Simulation summary

- V_O defect in the interface region of Al2O3 on GaN(0001), 1.1 Å into the amorphous Al2O3 from interface 1, the Ga face, (0001), of GaN against Al2O3: HSE (remark: one site in one model; a metastable level; includes a wider rearrangement of the stack; this method missed its lab check) +1/0 CTL relative to the GaN VBM 2.35 eV
- MgO in No. 225, knocked-on magnesium atom, bonded to 6 O, 184-atom cell at 0 K, kicked along [-1 0.09 0.76], 37° from pointing at a bonded neighbour, on a line that passes 0.5 Å from the Mg atom 2.9 Å ahead: r²SCAN molecular dynamics (remark: this method missed its lab check in oxides; the damage is inferred, as a replacement chain ran right across the periodic cell) threshold displacement energy for any permanent damage 70.8 eV, threshold displacement energy for Frenkel pair formation (not necessarily involving the struck atom) 70.8 eV
- hydroxylated monoclinic ZrO2(-111), with 4.5 bridging OH per nm², reaction O-H* + ZnEt2 → O-ZnEt* + C2H6 (first ligand exchange), 1.33 nm² cell: HSE06-D3(BJ)//r²SCAN+rVV10 (remark: r2SCAN+rVV10 missed its lab check on barriers; a higher saddle may lie on the way; a lower path may exist) E(TS) − E(adsorbed reactants) 1.07 eV, transition-state energy relative to the separated reactants -0.63 eV, ΔE‡_rev (adsorbed products → TS) 1.02 eV, overall energy barrier including desorption (largest rise from any state to a subsequent one) 1.07 eV
- gas-phase reaction Ti(tBu)(OMe)3 → Ti(OMe)3 + tBu: a collision-limit estimate on ωB97M-V//PBE0-D3(BJ) (remark: not checked against measurements; unsure, as CCSD(T) disagrees) log₁₀ of the upper-bound high-pressure-limit rate coefficient in s⁻¹ at 200 °C -0.5, log₁₀ of the upper-bound high-pressure-limit rate coefficient in s⁻¹ at 300 °C 3.2, log₁₀ of the upper-bound high-pressure-limit rate coefficient in s⁻¹ at 400 °C 5.8
- wurtzite AlN in P63mc, interstitial H next to interstitial N, charge +1, C1 symmetry, local vibrational mode: the highest of 4, mainly a stretch of N-H: r²SCAN H→D isotope shift of the defect's harmonic vibrational frequency -858.7 cm-1, harmonic frequency ratio r = ω(H)/ω(D) for deuterium substitution of the defect's hydrogen 1.371, Δω_harm (¹⁴N → ¹⁵N at the defect N) -6.4 cm-1
- (B, La) co-doped layered hexagonal AlN with 8.33% B and 8.33% La on the cation sites, layers held flat, stress-free, one quasi-random Al40B4La4N48 cell: HSE06 on r²SCAN+rVV10 geometries (remark: not checked against measurements) ΔE vs. wurtzite (B4) 294.4 meV per formula unit
- monoclinic Ga2O3, oxygen–germanium defect pair (O_i–Ge_Ga), charge 0, spin 1/2, on the Ga site with 4 O at a mean 1.84 Å, about C1 symmetry, nucleus: Ga with 6 O at 1.94 to 2.10 Å, 2.9 Å from the atom with the most spin: r²SCAN on HSE06 geometries (remark: this charge is never the stable one; the isotropic part lacks core polarization; in a test radical the isotropic part was over 25% off the all-electron value) Fermi contact term for ⁶⁹Ga -26.7 MHz, ⁶⁹Ga anisotropic hyperfine parameter b (A∥ = a + 2b) -0.67 MHz
- reaction C2* → 2 C* on Si-terminated HfSi(210) (axes b < c < a): optB88-vdW//rev-vdW-DF2 (remark: not checked against measurements; the surface itself rearranges) reaction energy relative to isolated adsorbed species, without coadsorbate interactions 0.70 eV
- dissociation of adsorbed CH3OH to adsorbed CH3O and H on Ir(111) with 1.9 preadsorbed acetylacetonate ligands per nm², 1.61 nm² cell, acac: acetylacetonate: RPBE//rev-vdW-DF2 (remark: the barrier may be too high, as the path starts above the reactants' lowest state) reverse Ea relative to isolated adsorbed products 0.43 eV
- HfSiO4 in I41/amd, Si on Hf's site next to a vacancy of Hf, charge 0, spin 1, about C1 symmetry, nucleus: Si with 4 O at 1.59 to 1.67 Å, part of the defect, 3.97 Å from the atom with the most spin: r²SCAN on HSE06 geometries (remark: the isotropic part lacks core polarization) Fermi-contact hyperfine coupling a for silicon-29 0.10 MHz, silicon-29 dipolar hyperfine coupling constant (A∥ − A_iso)/2 -0.19 MHz
- polar orthorhombic (Pca21) HfO2 with Si on 6.25% of the cation sites and Ti on 6.25% of the cation sites, stress-free, one quasi-random Hf28Si2Ti2O64 cell, single domain, axis 1 the long one and 3 along the polarization as counted from fluorite: GGA-PBEsol (remark: not checked against measurements; the polar phase is strongly distorted) stiffness coefficient C11 241 GPa, stiffness coefficient C22 374 GPa, stiffness coefficient C33 348 GPa, stiffness coefficient C23 136 GPa, stiffness coefficient C13 59 GPa, stiffness coefficient C12 122 GPa
- amorphous In-Ga-Zn oxide (In:Ga:Zn = 3:2:1), O atom (bonded to 2 In, 1 Ga and 1 Zn; 3.68 Å from the defect) at interstitial H (charge +1; as a hydroxyl; nearest metals Zn at 2.4 Å, In at 2.5 Å, Zn at 2.5 Å, Ga at 2.6 Å and Zn at 2.7 Å): r²SCAN (remark: not checked against measurements; a learned potential made the glass; without the cell's charged background, about 0.2 eV higher per unit of positive charge; with the core hole its sign may differ) initial-state ΔBE(O 1s) vs. the O mean in the defect-free film 0.84 eV, initial-state oxygen 1s core-electron binding energy minus that of the same atom without the defect 0.15 eV
- interstitial N atom beneath the Mo(100) surface, the most weakly bound atom of an adsorbed layer of 10.1 N atoms/nm² (8 per cell), with the others left on the surface, most stable site 2.15 to 4.3 Å deep: r²SCAN+rVV10 on rescaled rev-vdW-DF2 geometries (remark: the same calculation in rev-vdW-DF2 missed its lab check on pure metals) energy relative to adsorbed N 2.33 eV
- zinc-blende ZnS, sulfur vacancy, net spin 1 μB at charge -1 and 0 μB at charge -2: HISS + one-dimensional multiphonon theory with HSE06 coupling (remark: other routes probably dominate; such values missed their lab check badly, and real capture can be far faster) electron-capture cross section of the -1 charge state at 300 K, direct multiphonon process 7.3e-20 cm²
- amorphous InGaZnO4 (cooled at 3 K/ps), In atom (bonded to 6 O at 2.09 to 2.47 Å), defect-free, quenched sample 6: r²SCAN with semicore states (remark: such values missed their lab check, which had only other elements; a learned potential made the glass) quadrupole coupling constant C_Q of ¹¹⁵In -152 MHz
- otherwise H-covered Si(001)-2×1, band of the C-Si stretch of SiH2 bonded to C and Cl (mixed with the Si-C stretch of C bonded to four Si; one mode per cell) at the reacting site after the step SiH2Cl2(g) → SiH2Cl* + Cl* (at the two atoms of one dimer (bare Si and bare C)), 2.4 nm² cell: rev-vdW-DF2 (remark: the product may have lower forms) bond length averaged over the stretching bonds 1.897 angstrom
- hexagonal La2O3 in No. 164, tin substitutional on lanthanum, charge -2, spin 1/2, about C1 symmetry, nucleus: O with 4 La at 2.34 to 2.58 Å, 3.46 Å from the atom with the most spin: HSE (remark: this charge is never the stable one) smallest-magnitude principal value of the ¹⁷O hyperfine tensor -6.76 MHz, oxygen-17 hyperfine interaction tensor eigenvalue with the middle absolute value -6.95 MHz, ¹⁷O principal hyperfine coupling constant (largest in magnitude) -20.0 MHz, core-polarization contribution to the ¹⁷O isotropic hyperfine coupling constant 3.36 MHz
- SiHMe3 adsorbed on fluorinated bixbyite Y2O3(111), with 3.1 bridging F per nm², coverage 0.52 per nm², intact: rev-vdW-DF2//r²SCAN+rVV10 (remark: not checked against measurements) Ead (negative values indicate attraction to the surface) -0.75 eV
- ZrHfO4 in No. 7, scandium–carbon defect pair (Sc_Hf–C_O), an ordered alloy, in its lowest form at each charge: HSE (remark: the spin is unsure; its two charges lie on unlike sites or axes; not checked against measurements) defect level E(+1/-1) − Ev, hydrostatic strain with ΔV/V₀ = -1.5% 3.297 eV, defect level E(+1/-1) − Ev, hydrostatic strain with ΔV/V₀ = +1.5% 3.227 eV, ε(+1/-1) − E_VBM at -2% biaxial (001) strain 3.267 eV, ε(+1/-1) − E_VBM at +2% biaxial (001) strain 3.243 eV, ε(+1/-1) − E_VBM under [100] uniaxial stress at -1% strain 3.229 eV, ε(+1/-1) − E_VBM under [100] uniaxial stress at +1% strain 3.286 eV
- amorphous oxide of In and Ga in the atomic ratio 2:1, O atom (bonded to 3 In and 1 Ga; 2.97 Å from the defect) at an O vacancy (charge +2; the missing O was bonded to 2 In and 1 Ga; nearest metals Ga at 2.0 Å, In at 2.0 Å, In at 2.5 Å, In at 3.4 Å and In at 3.4 Å): r²SCAN (remark: such values missed their lab check; a learned potential made the glass) ¹⁷O quadrupolar coupling constant C_Q 2.52 MHz, asymmetry parameter η of the electric field gradient tensor 0.23
- S/Ag(111) with 3.5 S atoms nm⁻² adsorbed on the originally clean surface, removal of one surface atom as Ag(g), 0.86 nm² cell: rev-vdW-DF2//r²SCAN+rVV10 (remark: not checked against measurements; an upper bound) removal energy at the easiest site found, with any ligands taken from the surface 2.93 eV
- organosilicate glass (SiCOH) with one methyl group to three Si (modelled as Si30C10O55H30), reaction Si-O + H2S → Si-SH + H-O of one molecule with one Si-O bond, at one 1.63 Å bond picked for a low transition state, with the attacked Si bonded to 4 O, and the leaving O to 2 Si at an angle of 126° to the bond: r²SCAN+rVV10 (remark: not checked against measurements; the glass is a bond-switching model) insertion energy of the intact molecule from the gas phase to a site beside the bond in the empty glass -0.44 eV
- short-circuited Pt/PbTiO3/Pt heterostructure (tetragonal P4mm film, all layers (001)-oriented), 17 cation planes thick, ending in TiO2, fcc Pt strained to fit the film, abrupt single-domain model, with Al in place of all the outermost cations at its top interface, polarized toward the top interface, reached by spontaneous reversal from the opposite polarity: r²SCAN+rVV10 (remark: not checked against measurements; carriers spilled into the film in r2SCAN+rVV10, so barriers and fields reflect a pinned band edge, not the interface) shift of the top interface's electron barrier from the stoichiometric interface's (with the stoichiometric capacitor polarized the opposite way) -0.91 eV
- 4H-SiC in No. 186, silicon–boron defect pair (Si_C–B_C), 4H polytype, charge -1, on the C site with 4 Si at 1.89 Å, atom: Si with 4 Si at 2.14 to 2.15 Å, part of the defect: HSE06 ΔSCF on r²SCAN geometries (remark: such values missed their lab check; the frozen core may make Si's shifts 10 to 20% too large) Si 2p core-level shift with respect to the site-averaged pristine bulk value -3.57 eV
- gaseous MoCl5(py), name: pentachloro(pyridine)molybdenum: ωB97X-D3(BJ) maximum Cl-Mo-N angle 180 °
- α-cristobalite SiO2(101) with 4.9 single silanols per nm², band of the bend of OH bonded to Si (mixed with the Si-O stretch of O bonded to Hf and Si; the higher in wavenumber of 2 such; one mode per cell) at the reacting site before the step O-Hf(C5H5)(OH)2* + H2O → O-Hf(OH)3* + CpH (earlier: HfCp(NMe2)3 binds at O-H and loses NMe2 as HNMe2, then H2O replaces the grafted group's NMe2 with OH, releasing HNMe2 (twice)), 1.6 nm² cell: r²SCAN+rVV10 (remark: such values missed their lab check in r2SCAN+rVV10) harmonic vibrational wavenumber ν̃ 1077 cm-1
- clean Ge(001)-(2×1), reaction B2H6(g) → BH3* + BH3* (dissociative adsorption; the two halves go to neighbouring atoms of two dimers in one row) at whichever two nearby dimer atoms give the lowest path (bare Ge and bare Ge), 2.56 nm² cell: RPBE//r²SCAN+rVV10 (remark: r2SCAN+rVV10 missed its lab check on barriers) transition-state energy relative to an intermediate 1.05 eV, transition-state energy relative to the separated reactants 1.15 eV, activation energy of the reverse reaction 0.51 eV, max(Ej − Ei) over all states i and later states j of the reaction path 1.15 eV
- P(CH3)3 on Al/Cu-terminated θ-CuAl2(101): detailed balance with unit sticking on rev-vdW-DF2 (remark: this method missed its lab check on binding energies) common logarithm of the desorption rate coefficient k_des in s⁻¹ at 200 °C 4.3, common logarithm of the desorption rate coefficient k_des in s⁻¹ at 300 °C 6.4, common logarithm of the desorption rate coefficient k_des in s⁻¹ at 400 °C 7.8
- reaction in which Br2 in water oxidizes the silicon–germanium bond of the SiGe model cluster SiH2(GeH3)-GeH3, 3 further explicit waters, etchant at 1 mol/L, one-step oxidation: ωB97M-V/SMD//B3LYP-D4 (remark: this method missed its lab check) electronic energy ΔE of the prereaction complex referenced to the free reactants -7.0 kJ mol⁻¹, electronic energy of the transition state relative to the separated reactants (Si-O forms, Ge-Br forms, Si-Ge breaks, Br-Br breaks and H transfer) 53.5 kJ/mol, relative electronic energy of the product complex (separated reactants set to zero) -313.1 kJ mol⁻¹
- H-covered Si(001)-2×1, strained by −3.0% in its plane, neutral Bi atom on Si's site, 2.22 nm² cell: HSE06-D3(BJ)//r²SCAN+rVV10 (remark: its electronic state is in doubt; its k-points omit Γ, so the gap may be too wide) calculated Eg of the slab (surface states included) with Bi in layer 2 0.38 eV, E_HOMO (vs. vacuum), Bi in the first subsurface atomic layer -3.92 eV, LUMO of the slab with Bi in the second atomic layer vs. vacuum -3.55 eV
- amorphous oxide of In and Zn in the atomic ratio 1:2, mean spectrum of 8 random O atoms, defect-free, quenched sample 6, 1 eV broadening, energy scale calibrated to ZnO's measured peak: r²SCAN with a full core hole (remark: not checked against measurements; a learned potential made the glass) O K-edge σ_abs at peak 1 of 2 0.90 Mb, O K-edge XANES peak height (absolute cross section, 2nd of 2 peaks) 0.81 Mb
- zinc-blende SiGe in F-43m, interstitial W, an ordered alloy, charge +1, spin 1/2, about C3v symmetry, nucleus: Ge with 4 Si at 2.40 to 2.52 Å and 1 W at 2.79 Å, 2.79 Å from the atom with the most spin, mean of 3 alike: DD-PBE0 on HSE06 geometries (remark: sensitive to the k-mesh) integrated spin magnetization in the atom's Voronoi volume 0.058 electrons